## Au3Pt5 (I4/mmm), Pd_Au (next to 4 Au and 8 Pt), 1 in 12
LDA (VWN) results
D(E) averaged from about 0.4 eV below to about 0.4 eV above E_F: 0.996 states/eV per atom